First-principles data

r²SCAN+rVV10 with HSE06 band edges predicts that Nb3Se4(11-20)/ZnV2O6(10-1) (remark: this method failed a lab check: a barrier's change between two metals on one substrate) has an n-SBH of 0.54 eV and a p-SBH of 3.04 eV. r²SCAN+rVV10 with HSE06 band edges predicts that a Rh(111) coating on MgSiN2(100) has an n-SBH of 3.33 eV. r²SCAN with HSE06 band edges gives 6H-SiC(000-1) contacted by YIr (remark: this method failed its lab check) an n-SBH of 1.18 eV and a p-SBH of 1.73 eV. r2SCAN predicts that B_Si at the PdSi(001)/Si(111) interface (impurity sheet density 1.3×10¹⁴ cm⁻²) (remark: the Fermi level reaches a band edge; an idealized interface; this method failed its lab check) has an electron SBH of 0.75 eV and a p-type SBH of 0.03 eV. r²SCAN+rVV10 with HSE06 band edges predicts that Ti2GaC(0001)/NdScO3(100) (remark: this method failed a lab check: a barrier's change between two metals on one substrate; 4f levels left out) has an n-SBH of 1.30 eV and a p-SBH of 4.82 eV. r²SCAN+rVV10 with HSE06 band edges gives the TaS2/1L-SnO junction (remark: this method failed a lab check: a barrier's change between two contacts, against spectra) an n-SBH of 3.27 eV and a p-SBH of 0.719 eV. r²SCAN with HSE06 band edges predicts that CdTe(001) contacted by PdSn (remark: this method failed its lab check) has an n-SBH of 0.47 eV and a p-SBH of 0.77 eV. r²SCAN+rVV10 with HSE06 band edges gives a Ni(111) coating on CaMoO4(001) an n-SBH of 0.68 eV.